crystal, space group, functional, average volume per atom [Å³ per atom]
K2NaOI, P4/mmm, HSE06 hybrid DFT, 27.3